DFT results

Calculations on an N atom (bonded to 2 C and Zr, and to Al of the surface) of intact adsorbed Zr(NMe2)4 on amorphous Al2O3 with a surface OH density of 7.2 nm⁻² (coverage = 0.45/nm2) with r2SCAN+rVV10 (remark: one small patch, and a learned potential made the glass; the surface is metastable, as it has a lower form; at best metastable, as a reacted form is lower) yield a nitrogen–carbon bond length of 1.47 angstrom, a nitrogen–zirconium bond length of 2.32 angstrom, a d(N–Al_surf) of 1.95 angstrom and a vertical position with respect to the top non-H surface atom prior to adsorption of 0.1 angstrom.
Calculations on an N atom (bonded to 2 C and Hf; one of 4 alike) of intact adsorbed Hf(NMe2)4 on Si3N4(10-10) (β phase, NH2: 4.5 nm⁻², NH: 4.5 nm⁻²) (coverage = 0.76/nm2) with r2SCAN+rVV10 yield a nitrogen–carbon bond length of 1.45 angstrom, a nitrogen–hafnium bond length of 2.08 angstrom and a vertical position with respect to the top non-H surface atom prior to adsorption of 3.0 angstrom.
Calculations on an N atom (in C8H20N2OTa; bonded to C and Ta) of the adsorbed product of the step O-Ta(NtBu)(NEt2)2* + H2O → O-Ta(NtBu)(NEt2)(OH)* + HNEt2 (earlier: Ta(NtBu)(NEt2)3 binds at O-H and loses NEt2 as HNEt2) on amorphous InGaZnO4 with 6.9 OH per nm² (coverage 0.86 per nm²) with r2SCAN+rVV10 (remark: one small patch, and a learned potential made the glass; the surface is metastable, as it has a lower form; the product may have lower forms) yield a nitrogen–carbon bond length of 1.43 angstrom, a nitrogen–tantalum bond length of 1.79 angstrom and a vertical position with respect to the top non-H surface atom prior to adsorption of 1.3 angstrom.
With r2SCAN+rVV10, we obtain for an N atom (in a molecule with no bond to the surface; bonded to 2 C and Mo; one of 2 alike) of intact adsorbed Mo(NtBu)2(NMe2)2 on α-cristobalite SiO2(101) surface with 2.4 OSi(CH3)3 and 2.4 OH groups per nm² (coverage = 0.61/nm2) (remark: one of several forms of this termination) a nitrogen–carbon bond length of 1.45 angstrom, a nitrogen–molybdenum bond length of 1.97 angstrom and a vertical position with respect to the top non-H surface atom prior to adsorption of 0.2 angstrom.
With r2SCAN+rVV10, we obtain for an N atom (bonded to 2 C and Si, and to Pt of the surface; one of 2 alike) of intact adsorbed SiMe2(NMe2)2 on pristine Pt(111) (coverage = 0.94/nm2) a nitrogen–carbon bond length of 1.49 angstrom, a nitrogen–silicon bond length of 1.81 angstrom, a d(N–Pt_surf) of 2.24 angstrom and a vertical position with respect to the top non-H surface atom prior to adsorption of 2.4 angstrom.
With r2SCAN+rVV10, we obtain for an N atom (in C6H18N3Ti; bonded to 2 C and Ti; one of 2 alike) of the adsorbed product of the step O-H* + Ti(NMe2)4 → O-Ti(NMe2)3* + HNMe2 on hydroxylated β-Ga2O3(010), with 5.8 terminal OH and 5.8 bridging OH per nm² (coverage 0.73 per nm²) (remark: the product may have lower forms) a nitrogen–carbon bond length of 1.45 angstrom, a nitrogen–titanium bond length of 1.94 angstrom and a vertical position with respect to the top non-H surface atom prior to adsorption of 1.9 angstrom.